Simulation summary

Calculations on a H interstitial defect paired with a Sn substitutional (H<sub>i</sub>–Sn<sub>Si</sub>) in diamond cubic elemental silicon (space group Fd-3m, no. 227) (charge 0, spin 1/2, about C3v symmetry, nucleus: Sn with 4 Si at 2.55 to 2.83 Å, part of the defect and with the most spin) with DD-PBE0 on HSE06 geometries (remark: this charge is never the stable one; sensitive to the k-mesh) yield a Voronoi spin population of the atom of 0.240 electrons.